First-principles data

interstitially incorporated V in amorphous TaB$_2$, relaxed from the largest voids, site-averaged by r²SCAN (remark: a learned potential made the glass) -> net Bader charge on V in the relaxed resting position 1.02 e, V$_{Bader}$(V) at the energy minimum 8.9 Å^3, magnetic moment of V at rest 0 μ_B, distance from V to its nearest neighbor at rest 2.11 Å
wurtzite AlN with 16.7% Ca and 16.7% Zr on the cation sublattice, (0001)-oriented film at +1% epitaxial strain, biaxial, one Al$_{32}$Ca$_8$Zr$_8$N$_{48}$ special quasirandom structure, uniform switching through the hexagonal layered (h-BN-type) phase by LDA (remark: not checked against measurements) -> ΔE$_{sw}$ (switching barrier) 206.3 meV per formula unit, ΔE(reversed − initial), same dopant site occupancy -18.1 meV per formula unit, switched charge density along c divided by two (P$_s$) 104.3 μC/cm²